Computed values

At the RPBE on rescaled r2SCAN geometries level, cleavage through a sheet of O on N sites in the (10-10) plane of TaN [P-6m2] (WC-type structure, 2.95 O per nm² or 1 per 4 primitive cells of the plane, neutral cell, cut between atomic planes 1.70 Å apart, with N outermost on one side and Ta on the other) (remark: not checked against measurements; may be of another magnetic state) shows a change in the rigid work of separation per O atom (from the pure crystal's) of -2.81 eV, a peak traction (in rigid separation, estimated at r2SCAN's peak opening) of 49.3 GPa and a relative change in the peak traction (from the pure crystal's, estimated at r2SCAN's peak opening) of -10.8 %.